DFT results

Task: estimate the MACE-MPA-0+D3(BJ) (machine-learned potential) result for HfZrO3Se in Pmm2.
Answer: Hill shear modulus 42.93 GPa, modulus of elasticity (Hill average) 111.2 GPa, isotropic Poisson ratio (VRH) 0.295, longitudinal sound speed in the polycrystalline material 4.650 km s⁻¹, polycrystalline shear wave velocity 2.506 km s⁻¹ and elastic-constant Debye temperature T_D 330.1 K

Task: estimate the EAM (force field) result for PtPdNi₂ intermetallic in R3m, no. 160.
Answer: Hill shear modulus 58.13 GPa, modulus of elasticity (Hill average) 158.0 GPa, second-order elastic constant C11 283.1 GPa, second-order elastic constant C12 153.8 GPa, second-order elastic constant C13 130.8 GPa and second-order elastic constant C33 286.6 GPa

Q: What does PET-OMAD-S (machine-learned potential) give for Pb6S3SeTe2 in C2/m?
A: The Hill shear modulus is 22.66 GPa, the modulus of elasticity (Hill average) is 58.62 GPa, the isotropic Poisson ratio (VRH) is 0.294, the longitudinal sound speed in the polycrystalline material is 3.098 km s⁻¹, the polycrystalline shear wave velocity is 1.674 km s⁻¹ and the elastic-constant Debye temperature T_D is 181.8 K.

Q: What does PET-MAD-S 1.6+D3(BJ) (machine-learned potential) give for Y5AlAs6 in P-6m2?
A: The Hill shear modulus is 15.99 GPa, the modulus of elasticity (Hill average) is 44.14 GPa, the second-order elastic constant C11 is 81.40 GPa, the second-order elastic constant C12 is 73.12 GPa, the second-order elastic constant C13 is 21.61 GPa and the second-order elastic constant C33 is 160.6 GPa.

Q: What does AM05 give for Hg2SSe in P-4m2?
A: The Hill shear modulus is 11.47 GPa, the modulus of elasticity (Hill average) is 32.49 GPa, the second-order elastic constant C33 is 74.01 GPa, the second-order elastic constant C44 is 19.38 GPa, the polycrystalline shear wave velocity is 1.200 km s⁻¹ and the elastic-constant Debye temperature T_D is 135.6 K.

Q: What does SevenNet-0 (machine-learned potential) give for L10 CoPt?
A: The Hill shear modulus is 69.18 GPa, the modulus of elasticity (Hill average) is 187.2 GPa, the second-order elastic constant C11 is 339.4 GPa, the second-order elastic constant C12 is 142.2 GPa, the second-order elastic constant C13 is 179.4 GPa and the second-order elastic constant C33 is 245.5 GPa.
Experiment gives CoPt (phase not stated) a Young's modulus of 196.13 GPa (tempered after quenching, partly ordered).

Q: What does EAM (force field) give for Zr₂Ti₂CoPt intermetallic in C2/m, no. 12?
A: The Hill shear modulus is 47.16 GPa and the modulus of elasticity (Hill average) is 127.2 GPa.

Q: What does DFT (LDA) give for cubic NbO₃Sr?
A: The Hill shear modulus is 96.28 GPa, the modulus of elasticity (Hill average) is 249.6 GPa, the second-order elastic constant C11 is 421.4 GPa, the second-order elastic constant C12 is 95.28 GPa, the second-order elastic constant C44 is 66.67 GPa and the isotropic Poisson ratio (VRH) is 0.296.